Computed values

At the DFT (PBEsol) level, MgRhSi₂ (Cmcm) shows a bulk modulus of 131 GPa. According to DFT (r2SCAN), ordered Sc₀.₂In₀.₄Al₀.₂Ga₀.₂N (Cm) has a bulk modulus of 162 GPa. According to PET-MAD-S 1.6 (machine-learned potential), Cs₂Rb₂AgAu₃S₂Se₂ (P1) has a bulk modulus of 15 GPa. According to hybrid DFT (HSE06), Sc₃Zn₄SnSi (P-6) has a bulk modulus of 89 GPa. At the PET-OMat-S (machine-learned potential) level, Ni8InSn2 (Immm) shows a bulk modulus of 145 GPa. According to PET-MAD-S 1.6 (machine-learned potential), strontium hexafluorogermanate (Fm-3m) has a bulk modulus of 55 GPa. At the DFT (PBEsol) level, CdSnAsSb (I2₁2₁2₁) shows a bulk modulus of 48 GPa. According to DFT (PBEsol), ZrIrCu (Cmcm) has a bulk modulus of 193 GPa. At the MACE-MPA-0 (machine-learned potential) level, La₄Ag₂O (I4/mmm) shows a bulk modulus of 53 GPa. According to DFT (PBEsol), Hf₂TiGe₂ (P4/mbm) has a bulk modulus of 145 GPa. At the PET-OMat-S (machine-learned potential) level, ordered Hg₀.₂Zn₀.₈S₀.₄Te₀.₆ (Cm) shows a bulk modulus of 47 GPa. At the DFT (PBEsol) level, Sc₆Sn₂O (Fm-3m) shows a bulk modulus of 88 GPa.